PBE0-D3(BJ) on r²SCAN+rVV10 geometries gives the reaction Si-O + HCl → Si-Cl + H-O of one molecule with one Si-O bond in amorphous SiOₓ with x = 1.75 (modelled as Si40O70) (at one 1.65 Å bond picked for a low transition state, with the attacked Si bonded to 3 O and 1 Si, and the leaving O to 2 Si at an angle of 146° to the bond) (remark: not checked against measurements; the glass is a bond-switching model) an energy of the molecule beside the bond before it reacts (relative to the free gas and the empty glass) of -0.46 eV.

PBE0-D3(BJ) on r²SCAN+rVV10 geometries gives the reaction Al-O + H2O → Al-OH + H-O of one molecule with one Al-O bond in amorphous LaAlO3 (at one 1.73 Å bond picked as typical, with the attacked Al bonded to 4 O, and the leaving O to 2 Al and 2 La at angles of 84°, 118° and 131° to the bond) (remark: not checked against measurements; a learned potential made the glass; other bonds change too; the search is unsure in glasses with a metal) an energy of the molecule beside the bond before it reacts (relative to the free gas and the empty glass) of -0.38 eV.

rev-vdW-DF2 on r²SCAN+rVV10 geometries gives the reaction Zr-O + H2 → Zr-H + H-O of one molecule with one Zr-O bond in Zr₂Al₂O₇ (amorphous) (at one 2.17 Å bond picked as typical, with the attacked Zr bonded to 7 O, and the leaving O to 1 Al and 2 Zr at angles of 97° and 107° to the bond) (remark: not checked against measurements; a learned potential made the glass; the search is unsure in glasses with a metal) an energy of the molecule beside the bond before it reacts (relative to the free gas and the empty glass) of 0.60 eV.

rev-vdW-DF2 on r²SCAN+rVV10 geometries gives the reaction Si-CH3 + HBr → Si-Br + CH4 of one molecule with one Si-CH3 bond in organosilicate glass (SiCOH) with one methyl group to three Si (modelled as Si30C10O55H30) (at one 1.84 Å bond picked for a low product, with the attacked Si bonded to 3 O and 1 C, and the leaving C to 3 H and 1 Si at angles of 111°, 111° and 111° to the bond) (remark: not checked against measurements; the glass is a bond-switching model) an energy of the molecule beside the bond before it reacts (relative to the free gas and the empty glass) of -0.47 eV.

r²SCAN on r²SCAN+rVV10 geometries predicts that the reaction Ta-O + CH3OH → Ta-OCH3 + H-O of one molecule with one Ta-O bond in amorphous Ta2O5 (at one 1.9 Å bond picked for a low transition state, with the attacked Ta bonded to 6 O, and the leaving O to 2 Ta at an angle of 130° to the bond) (remark: not checked against measurements; a learned potential made the glass; other bonds change too; the search is unsure in glasses with a metal) has an energy of the molecule beside the bond before it reacts (relative to the free gas and the empty glass) of 0.16 eV.

r²SCAN on r²SCAN+rVV10 geometries gives the reaction Ge-Ge + HCl → Ge-Cl + H-Ge of one molecule with one Ge-Ge bond in GeSe (amorphous) (at one 2.52 Å bond picked as typical, with the attacked Ge bonded to 4 Ge, and the leaving Ge to 2 Se and 2 Ge at angles of 85°, 114° and 120° to the bond) (remark: not checked against measurements; a learned potential made the glass) an energy of the molecule beside the bond before it reacts (relative to the free gas and the empty glass) of 0.82 eV.

rev-vdW-DF2 on r²SCAN+rVV10 geometries predicts that the reaction Se-Se + HBr → Se-Br + H-Se of one molecule with one Se-Se bond in GeSe₂ (amorphous) (at one 2.34 Å bond picked for a low transition state and for a low product, with the attacked Se bonded to 1 Se and 1 Ge, and the leaving Se to 1 Se and 1 Ge at an angle of 101° to the bond) (remark: not checked against measurements; a learned potential made the glass; counted from a lower form of the glass) has an energy of the molecule beside the bond before it reacts (relative to the free gas and the empty glass) of -0.50 eV.

r²SCAN+rVV10 gives the reaction P-O + CH3OH → P-OCH3 + H-O of one molecule with one P-O bond in PSG with a 1:8 P:Si atomic ratio (modeled as Si₃₂P₄O₇₄) (at one 1.58 Å bond picked for a low transition state, with the attacked P bonded to 4 O, and the leaving O to 1 P and 1 Si at an angle of 137° to the bond) (remark: not checked against measurements; the glass is a bond-switching model) an energy of the molecule beside the bond before it reacts (relative to the free gas and the empty glass) of -0.61 eV.

r²SCAN+rVV10 gives the reaction Ca-O + NH3 → Ca-NH2 + H-O of one molecule with one Ca-O bond in CaMgSi₂O₆ (amorphous) (at one 2.31 Å bond picked for a low transition state and for a low product, with the attacked Ca bonded to 6 O, and the leaving O to 1 Si and 2 Ca at angles of 108° and 132° to the bond) (remark: not checked against measurements; a learned potential made the glass; other bonds change too; the search is unsure in glasses with a metal) an energy of the molecule beside the bond before it reacts (relative to the free gas and the empty glass) of -0.49 eV.

PBE0-D3(BJ) on r²SCAN+rVV10 geometries predicts that the reaction Zn-O + H2O → Zn-OH + H-O of one molecule with one Zn-O bond in ZnSnO₃ (amorphous) (at one 1.98 Å bond picked for a low product, with the attacked Zn bonded to 5 O, and the leaving O to 2 Zn and 2 Sn at angles of 94°, 102° and 108° to the bond) (remark: not checked against measurements; a learned potential made the glass; the search is unsure in glasses with a metal) has an energy of the molecule beside the bond before it reacts (relative to the free gas and the empty glass) of -0.36 eV.

rev-vdW-DF2 on r²SCAN+rVV10 geometries gives the reaction Si-O + H2S → Si-SH + H-O of one molecule with one Si-O bond in Si₂N₂O (amorphous) (at one 1.63 Å bond picked for a low transition state and for a low product, with the attacked Si bonded to 3 O and 1 N, and the leaving O to 2 Si at an angle of 120° to the bond) (remark: not checked against measurements; a learned potential made the glass) an energy of the molecule beside the bond before it reacts (relative to the free gas and the empty glass) of 0.05 eV.

rev-vdW-DF2 on r²SCAN+rVV10 geometries predicts that the reaction S-S + H2 → S-H + H-S of one molecule with one S-S bond in GeS₂ (amorphous) (at one 2.06 Å bond picked for a low transition state, for a low product and as typical, with the attacked S bonded to 1 S and 1 Ge, and the leaving S to 1 S and 1 Ge at an angle of 101° to the bond) (remark: not checked against measurements; a learned potential made the glass) has an energy of the molecule beside the bond before it reacts (relative to the free gas and the empty glass) of -0.10 eV.

r²SCAN on r²SCAN+rVV10 geometries predicts that the reaction Ga-O + H2S → Ga-SH + H-O of one molecule with one Ga-O bond in amorphous Ga2O3 (at one 1.79 Å bond picked for a low transition state and for a low product, with the attacked Ga bonded to 4 O, and the leaving O to 2 Ga at an angle of 103° to the bond) (remark: not checked against measurements; a learned potential made the glass; the search is unsure in glasses with a metal) has an energy of the molecule beside the bond before it reacts (relative to the free gas and the empty glass) of 0.43 eV.

rev-vdW-DF2 on r²SCAN+rVV10 geometries predicts that the reaction Si-O + H2 → Si-H + H-O of one molecule with one Si-O bond in densified a-SiO₂ (at one 1.65 Å bond picked for a low transition state, with the attacked Si bonded to 4 O, and the leaving O to 2 Si at an angle of 124° to the bond) (remark: not checked against measurements; the glass is a bond-switching model) has an energy of the molecule beside the bond before it reacts (relative to the free gas and the empty glass) of 0.37 eV.

r²SCAN on r²SCAN+rVV10 geometries gives the reaction Si-O + HCl → Si-Cl + H-O of one molecule with one Si-O bond in non-crystalline SiOCN with 11 atom % H (represented by Si₄₀O₄₀N₁₈C₁₀H₁₄) (at one 1.62 Å bond picked for a low transition state, with the attacked Si bonded to 3 O and 1 N, and the leaving O to 2 Si at an angle of 111° to the bond) (remark: not checked against measurements; the glass is a bond-switching model) an energy of the molecule beside the bond before it reacts (relative to the free gas and the empty glass) of -0.13 eV.

r²SCAN+rVV10 predicts that the reaction Al-N + NH3 → Al-NH2 + H-N of one molecule with one Al-N bond in Al₃O₃N (amorphous) (at one 2.04 Å bond picked for a low transition state, with the attacked Al bonded to 1 O and 3 N, and the leaving N to 4 Al at angles of 107°, 110° and 112° to the bond) (remark: not checked against measurements; a learned potential made the glass; other bonds change too; the search is unsure in glasses with a metal) has an energy of the molecule beside the bond before it reacts (relative to the free gas and the empty glass) of 1.05 eV.

rev-vdW-DF2 on r²SCAN+rVV10 geometries gives the reaction Si-O + HCl → Si-Cl + H-O of one molecule with one Si-O bond in borophosphosilicate glass with a 3:2:14 molar ratio of boron to phosphorus to silicon (model composition Si₂₈B₆P₄O₇₅) (at one 1.61 Å bond picked for a low transition state, with the attacked Si bonded to 4 O, and the leaving O to 2 Si at an angle of 140° to the bond) (remark: not checked against measurements; the glass is a bond-switching model) an energy of the molecule beside the bond before it reacts (relative to the free gas and the empty glass) of 0.07 eV.

rev-vdW-DF2 on r²SCAN+rVV10 geometries gives the reaction Ta-N + H2 → Ta-H + H-N of one molecule with one Ta-N bond in amorphous Ta3N5 (at one 2.15 Å bond picked as typical, with the attacked Ta bonded to 6 N, and the leaving N to 4 Ta at angles of 77°, 103° and 163° to the bond) (remark: not checked against measurements; a learned potential made the glass; other bonds change too; the search is unsure in glasses with a metal) an energy of the molecule beside the bond before it reacts (relative to the free gas and the empty glass) of 1.65 eV.